DFT results

Task: estimate the r2SCAN+U result for Mg₃Ti₄(PO₄)₆ (space group P-1, #2).
Answer: volume per atom 11.3 Å3/atom